Computed values

rev-vdW-DF2 run on reaction acac* + HI* → Hacac* + I* on Ru(0001), Hacac: acetylacetone (enol), acac: acetylacetonate finished: I-H separation at the saddle point for the dissociating bond = 1.72 Å, transition-state O–H distance for the bond being formed = 1.98 Å, magnitude of the TS imaginary frequency with the slab atoms held fixed = 75 1/cm, net adsorbate charge at the transition state from Bader analysis = -1.00 e, change in forward activation energy on including zero-point energy = -0.01 eV